Sr2CaV2O8 (Cm)
functional: r²SCAN
enthalpy of mixing ΔH_mix from the C2/m end members Ca3V2O8 and Sr3V2O8: 6.194 meV per atom